Calculated properties

trigonal BPt2Sr (#153), P_B, 1/9 substitution by PET-OMAD-S (machine-learned potential) -> substitution energy -1.2 eV